the reaction Ir(CH2CHCHCH2)(Cp)* → Ir(CH2CHCCH2)(Cp)* + H* on Ir(211) precovered with 7.7 CO per nm², 1.82 nm² cell
functional: optB88-vdW//rev-vdW-DF2
remark: the same calculation in rev-vdW-DF2 missed its lab check on clean surfaces' barriers; the clean surface was searched harder than the layer; it binds differently on the clean surface
change in apparent activation energy relative to the clean surface, both measured from the gas phase: 2.08 eV

molybdenum(IV) sulfide, struck Mo lattice atom, 2H stacking, CN = 6 (S), N = 150 atoms, T = 0 K, lattice from r2SCAN+rVV10, recoil tilted ~3° from [0001], 48° from the vector to a bonded atom, impact parameter b = 0.2 Å for the S 4.7 Å downrange, E<sub>PKA</sub> = 15.7 eV, single run
functional: PBEsol on r²SCAN geometries
remark: not checked against measurements; run without spin, though a magnetic state lies lower
E<sub>stored</sub> (relaxed defect configuration): 7.17 eV

amorphous Ga2O3, Ga atom (bonded to 4 O at 1.77 to 1.87 Å), defect-free, quenched sample 8
functional: r2SCAN
remark: such values missed their lab check; a learned potential made the glass
C_Q(⁷¹Ga): 22.0 MHz
electric field gradient asymmetry parameter: 0.50

cyclo[CHCHCHCHCHCHCHCH] adsorbed on Al/Cu-terminated η2-CuAl(001) (axes b < c < a)
functional: detailed balance with unit sticking on r²SCAN+rVV10//rev-vdW-DF2
remark: the same calculation in rev-vdW-DF2 missed its lab check on binding energies
log10(k<sub>des</sub>/s⁻¹) at 200 °C: -10.2
log10(k<sub>des</sub>/s⁻¹) at 300 °C: -5.3
log10(k<sub>des</sub>/s⁻¹) at 400 °C: -1.9

Cl-terminated m-HfO<sub>2</sub>(-111) (9.2 Cl nm⁻²), ligand transfer Cl* + H(Me2amd) → Me2amd* + HCl (Me2amd = N,N'-dimethylacetamidinate), which hands Me2amd to a top Hf atom (originally bonded to 4 O and 3 Cl), simulation cell with a 1.31 nm² cross-section parallel to the surface
functional: r²SCAN+rVV10
remark: includes the strain of a crowded layer; the saddle may be that of another motion
zero-point correction to the activation barrier from the adsorbed state: -0.10 eV
ZPE correction to the transition-state energy (vs. separated reactants): -0.06 eV

hydroxylated α-cristobalite SiO<sub>2</sub>(101) (single silanols, 4.9 OH/nm²), reaction Sn-O-H* + ZnEt2 → Sn-O-ZnEt* + C2H6 (next cycle's ligand exchange; following O-H* + SnCl4 → O-SnCl3* + HCl and then O-SnCl3* + H2O → O-SnCl2(OH)* + HCl and then O-SnCl2(OH)* + H2O → O-SnCl(OH)2* + HCl and then O-SnCl(OH)2* + H2O → O-Sn(OH)3* + HCl; the grafted Sn is bonded to one O and one OH of the surface), calculated in a cell of 1.63 square nanometers
functional: HSE06-D3(BJ)//r²SCAN+rVV10
remark: the starting surface has a lower form
vacuum-aligned lowest empty level of the slab after reaction and purge of any gaseous product: -2.45 eV

bare (100)-oriented germanium surface with asymmetric dimers in a primitive (2×2) pattern, Zr atom (bonded to 4 Cl, and to Ge of the surface) of intact adsorbed ZrCl4, coverage 0.78 × 10¹⁴ cm⁻²
functional: PBEsol ΔSCF on r²SCAN+rVV10 geometries
remark: not checked against measurements; less sure, as electrons probably drifted into a level that the hole pulls down; less sure for a transition metal in a compound
Zr 3d5/2 CLS relative to Zr coordinated to 4 Cl in an isolated ZrCl<sub>4</sub> molecule: -3.11 eV

zinc-blende InSb in F-43m, interstitial Co
functional: r²SCAN+rVV10
nearest-neighbor Co-Sb distance (charge state +1): 2.64 angstrom

amorphous indium zinc oxide with an atomic In:Zn ratio of 2:1, O atom (bonded to 4 In; 3.95 Å from the defect) at interstitial H (charge +1; as a hydroxyl; nearest metals In at 2.6 Å, Zn at 2.6 Å, In at 2.7 Å, In at 2.7 Å and In at 3.0 Å)
functional: HSE06 on r²SCAN geometries
remark: such values missed their lab check; a learned potential made the glass; includes a lasting rearrangement of the glass
C_Q (e²qQ/h) of ¹⁷O: 2.85 MHz

(0001) face of ruthenium with 25% of its hcp hollows filled by oxygen in a 2×2 superstructure, Cl atom (bonded to Al, and to Ru of the surface; one of 2 alike) of intact adsorbed AlMeCl2, coverage 0.99 × 10¹⁴ cm⁻²
functional: r²SCAN on r²SCAN+rVV10 geometries
atoms-in-molecules (AIM) charge on Cl in the ground state: -0.72 e
Bader charge of Cl with the core hole (hole charge included): -0.08 e
screening electrons gained by the adsorbate with the core hole (Bader count, which overstates charge transfer): 0.37

reaction MoCp(CO)2(NO)* → Mo(CO)2(NO)* + (Cp)* on Mo(321) precovered with 6.6 CO per nm², 1.67 nm² of surface per periodic cell
functional: harmonic transition-state theory on rev-vdW-DF2
remark: this method missed its lab check on clean surfaces' barriers; the layer rearranges into a higher form than its reference, and a lower one may exist; only an estimate, as no saddle converged; may be too fast, as any rise to the separated fragments isn't counted
log10 of the forward rate constant in s⁻¹ at 200 °C: -24.6
log10 of the forward rate constant in s⁻¹ at 300 °C: -17.9
log10 of the forward rate constant in s⁻¹ at 400 °C: -13.2
log₁₀ of the reaction probability per gas-surface collision at 300 °C, without blocking by the layer: 0.0

interface model of monoclinic HfO<sub>2</sub>(001) on a-SiO<sub>2</sub>, Y on Hf's site (charge -1; 0.9 Å into the monoclinic HfO2 from the interface; nearest its centre are Y at 0.0 Å, O at 2.1 Å and O at 2.2 Å) in a stack
functional: PBEsol on HSE06 geometries
remark: atoms' shifts narrowly missed their lab check; one small model of the interface
initial-state contribution to the defect-induced O 1s binding-energy shift of an atom 3.6 Å from the defect's center: -0.49 eV
average initial-state Hf 4f BE shift due to the defect for 2 atoms 3.7 Å from its center: -0.34 eV
initial-state contribution to the defect-induced Hf 4f binding-energy shift of an atom 3.8 Å from the defect's center: -0.57 eV

HfF<sub>4</sub>(100) with one added HfF<sub>4</sub> unit, reaction HfBr3* + F* + SiBr4(g) → HfBr4* + SiFBr3(g) at the added Hf atom (originally bonded to 6 F), simulation cell with a 1.52 nm² cross-section parallel to the surface
functional: RPBE//r²SCAN+rVV10
remark: not checked against measurements; a state may be metastable
ΔE<sub>rxn</sub> for the ligand-uptake step: -0.41 eV

wurtzite ZnO in P63mc, Ag on Zn's site next to N on O's site, charge 0, spin 1, about C1 symmetry, nucleus: N with 3 Zn at 1.97 to 2.08 Å and 1 Ag at 2.02 Å, part of the defect and with the most spin
functional: r²SCAN on HSE06 geometries
remark: the ground state is unsure; in a test radical the isotropic part was over 25% off the all-electron value
isotropic hyperfine parameter A<sub>iso</sub> of ¹⁴N: 29.1 MHz
axial part b of the ¹⁴N hyperfine interaction (A∥ = a<sub>iso</sub> + 2b): -11.2 MHz

oxidation of the Si–Ge bond in SiGe (modeled by the cluster SiH<sub>3</sub>-GeH<sub>3</sub>) by H<sub>2</sub>O<sub>2</sub> combined with NH<sub>3</sub> in aqueous solution, stepwise oxidation, alternative to the lowest path found, 3 added explicit waters, 1 M preassembled etchant
functional: ωB97M-V/C-PCM//B3LYP-D4
remark: this method missed its lab check; the vibrations don't confirm a saddle; ωB97M-V's barriers for Ge and SiGe are far above those from measured etch rates
free energy of activation ΔG<sub>act</sub> (25 °C, max. rise from reactants or any prior minimum): 98.5 kJ mol⁻¹

free-standing ZrO<sub>2</sub> slab (parent phase: polar orthorhombic Pca21, orientation: (011), cation layers: 8), polar axis along c, N substituted for O on the positive face and F for O on the negative face, 1 of each per 38 Å² cell
functional: r²SCAN+rVV10
remark: not checked against measurements
relaxation of the metal-layer spacing d_1,2 compared with the bulk crystal (first layer on the positive side of the polarization): -28.5 %
relaxation of the metal-layer spacing d_2,3 compared with the bulk crystal (first layer on the positive side of the polarization): 12.9 %
relaxation of the metal-layer spacing d_3,4 compared with the bulk crystal (first layer on the positive side of the polarization): -3.7 %
relaxation of the metal-layer spacing d_4,5 compared with the bulk crystal (first layer on the positive side of the polarization): 2.9 %